First-principles data

Crystal, Space group, Theory, Heat of formation [eV per atom]
NiHfF7, P2_1, r2SCAN+rVV10, -3.11